crystal; method; remark; result
HfZn2/c-BN(110) interface; DFT-r2SCAN; -; interface energy per unit area 2.49 J/m^2
BaHCl(001)/AlSb(100); r2SCAN+rVV10 with HSE06 band edges; -; "valence-band edge of BaHCl above that of AlSb -2.46 eV; conduction-band edge of BaHCl above that of AlSb 0.41 eV"
Mo3Ge/Si(111) interface; DFT-r2SCAN; -; interface energy per unit area 0.82 J/m^2
1L-BiOBr in contact with VS2; r2SCAN+rVV10 with HSE06 band edges; this method failed a lab check: a barrier's change between two contacts, against spectra; Schottky barrier Φ_p 2.282 eV
film of WB(001) on Rh(100); r2SCAN+rVV10; -; "work of separation per unit area 5.22 J/m^2; shortest nearest-neighbor distance across the interface 2.01 angstrom; work function difference (WB minus Rh) -0.50 eV"
1L-ZrS2 in contact with Cu(111); r2SCAN+rVV10; -; "rigid work of separation 1.126 J/m^2; interlayer distance 2.183 angstrom; work function Φ of the contact 4.909 eV; shift of the vacuum level caused by the 2D overlayer 0.297 eV"
film of In(101) on GeS(100); r2SCAN+rVV10; -; "shortest nearest-neighbor distance across the interface 3.09 angstrom; interface dipole Δ -0.09 eV"
MnTe(10-12) with a WC(11-20) overlayer; r2SCAN+rVV10 with HSE06 band edges; this method failed a lab check: a barrier's change between two metals on one substrate; "Schottky barrier Φ_n 0.94 eV; Schottky barrier Φ_p 0.12 eV"